Formula	Space group	System	lab value	Theory	Result
Si(CN2)2	Pn-3m	(111) surface	-	DFT (r2SCAN)	surface energy 0.9 J/m2
ordered Hg0.2Cd0.8S	I-4	-	-	r2SCAN+rVV10	volume 25 Å³/atom
MgIn2GeN4	I-42m	-	-	DFT (r2SCAN)	density 5.84 g/cm³; energy above competing phases 40 meV/atom; cohesive energy 4.07 eV/atom
wurtzite zinc oxide	P63mc	-	density 5.68 g/cm³ (zincite, from specific gravity), cohesive energy 3.78 eV per atom (heats of formation)	DFT (r2SCAN)	density 5.72 g/cm³; energy above competing phases -971 meV/atom; cohesive energy 3.79 eV/atom
CaSb2Te4	R-3m	-	-	HSEsol	computed least direct gap 0.79 eV; computed band gap with spin-orbit coupling 0.43 eV; density 5.90 g/cm³; energy above competing phases 43 meV/atom
Sr2Sn3O8	P63mc	-	-	DFT (r2SCAN)	net magnetic moment 0.0 μB/atom
Y3Cu2(201) slab	P4/mbm	-	-	DFT (r2SCAN)	surface energy 1.1 J/m2
Ni7Pd3	C2/m	-	-	DFT (r2SCAN)	density 10.11 g/cm³; energy above competing phases 47 meV/atom; cohesive energy 4.45 eV/atom; states at Fermi level 1.15 per eV per atom
MgHgZn2Se4	I-42m	-	-	DFT (r2SCAN)	volume 25 Å³/atom
Sc3RuC4(001) slab	Immm	-	-	DFT (r2SCAN)	work function 2.2 eV
NaBaBS3(111) slab	C2/m	-	-	r2SCAN+rVV10	surface energy 0.5 J/m2
PbCu2Se2S	Cmc21	-	-	DFT (r2SCAN)	shear modulus 10 GPa; Young's modulus 28.5 GPa